Simulation summary

Task: estimate the r²SCANh result for VZn₇Hg₈O₁₆ [C2/m].
Answer: net magnetization 0.00 μB per atom

Q: What does DFT (r2SCAN) give for a (100) slab of AlMg₁₄CuO₁₆ [Pmmm] (remark: may be polar)?
A: The specific surface energy is 1.03 J/m².

Q: What does DFT (r2SCAN) give for a single arsenic impurity atom in Ta₅ZrC₆ [C2/m]?
A: The ΔH_sol(As on C site) is 2.90 eV, the ΔH_sol(As on C site) at saturation is 3.71 eV and the relaxation volume of As on the C site is 13.7 Å^3.

Task: estimate the DFT (PBEsol) result for Zr7N8 [P-1].
Answer: net magnetization 0.00 μB per atom